DFT results

r2SCAN+rVV10 gives the reaction C8H18O3P* → C8H17* + HO3P* at a full inhibitor layer of octylphosphonic acid (bound by OctPO3H2 → PC8H18O3* + ½ H2; 5.7 per nm²) on bare Ru(0001) (1.57 nm² cell) a P–C separation at the saddle point for the bond that breaks of 2.54 Å and a lower bound on the magnitude of the imaginary vibrational frequency at the transition state of 815 cm-1.